DFT results

At the SCAN level, Sc3In2Ga3 (space group P-6m2) (+2% uniaxial strain along [0001]) shows a density of electronic states g(E) within roughly 0.2 eV on either side of the Fermi level of 0.715 states/eV per atom. At the PBE+U level, Na4FeGaO5 (space group Cmcm) shows a mean atomic volume of 13.2 Å3/atom. According to r2SCAN meta-GGA, Mg5Se2Te3 (space group R3m) has a formation energy of -1.20 eV per atom. At the DFT (PBEsol) level, Mg3HgTe4 (space group R3m) shows a computed smallest direct gap of 0.670 eV.